Simulation summary

Q: What does rVV10 give for C12H10I2ZnN2O4 in P-1, No. 2 (remark: doubtful: the cell isn't fully relaxed)?
A: The calculated minimum direct energy gap is 1.458 eV.

Q: What does DFT-HSE06 give for MgHg2ZnTe4 in Pmm2 (-1% uniaxial strain along [001])?
A: The calculated minimum direct energy gap is 1.144 eV, the hole conductivity effective mass (directional harmonic mean) is 0.192 m0, the ΔE vs. the undeformed cell is 0.300 meV atom⁻¹ and the tension-positive uniaxial stress is -0.273 GPa.

Task: estimate the HSE06+D3 result for Ga8TeSe4S3 in P3m1, No. 156 (at 4 GPa).
Answer: calculated minimum direct energy gap 1.215 eV

Q: What does RPA@r²SCAN give for HfV3Mg2C2 in P3m1?
A: The formation energy is -0.28 eV per atom.

Task: estimate the PET-OMat-S (machine-learned potential) result for Y3Si in R-3m.
Answer: volume per atom 29.3 Å^3/atom

Q: What does DFT-r2SCAN give for VMoB3 in Amm2 (Amm2 order with 39% unlike pairs)?
A: The DOS within ~0.4 eV of EF is 0.371 states/eV per atom and the energy relative to the ordered C2/m structure is 21.89 meV atom⁻¹.

Task: estimate the DFT-PBEsol result for KNbS3 in Amm2.
Answer: lattice parameter a 4.635 Å, cell length b 6.899 Å, cell parameter along the c axis 7.163 Å, density 3.309 g/cm3 and average nearest-neighbour interatomic distance 2.475 Å

Q: What does PET-MAD-S 1.6 (machine-learned potential) give for V6Pb2O in P-3m1 (remark: without LO-TO splitting)?
A: The highest-frequency Γ mode without LO–TO splitting is 510 cm^-1.